DFT results

When the hafnium-hydrogen pair (Hf_Al–H_i) in alpha-aluminum(III) oxide (net spin moment: 0 μB for charge +2, 1 μB for charge +1, metastable defect configuration for charge +1) is calculated with DD-r2SCAN (remark: one charge is never the lowest (negative U); the pair isn't bound at some charges), the mass-weighted displacement ΔQ between charge states +2 and +1 is 1.23 amu^½ Å and the maximum atomic displacement between charge states +2 and +1 is 0.10 Å.